Computed values

crystal & system & method & remark & ΔE$_B$(Hf 4f7/2) relative to the substrate line [eV] & initial-state part of BE(Hf 4f7/2) − BE(substrate Hf 4f7/2) [eV] & final-state relaxation term in BE(Hf 4f7/2) − BE(substrate Hf 4f7/2) [eV] \\
\hline
fluorinated monoclinic HfO$_2$($\bar{1}$11) surface (18.3 F/nm²) & surface Hf atom (bonded to 7 O and F; 5.5 Å below the adsorbate-free surface's top heavy atom) beside intact adsorbed HfI4, surface concentration Γ = 0.76 nm⁻² & r²SCAN ΔSCF on r²SCAN+rVV10 geometries & its lab check passed, but had no case like this; the surface is metastable, as it has a lower form; at best metastable, as a reacted form is lower; a bond of the surface opens; less sure for a transition metal in a compound & -0.06 & 0.00 & -0.06 \\